DFT results

CrRhPtPd (P4mm), Mn substituting for Cr, 1 in 8 by DFT (PBEsol) → density of electronic states g(E) within roughly 0.4 eV on either side of the Fermi level 0.955 states/eV per atom, spin polarization near E_F -1.78 %, total spin magnetic moment of the cell 0.771 μ_B, largest atomic spin magnetic moment 2.571 μ_B
rocksalt cadmium monoxide(001) surface, 16.5 Å slab by DFT (PBEsol) → γ_surf 0.7 J m-2 [lab value: CdO (Fm-3m): mean surface energy 0.5 J/m² (rough surface enthalpy from heat of dissolution of powder, heat of solution calorimetry)]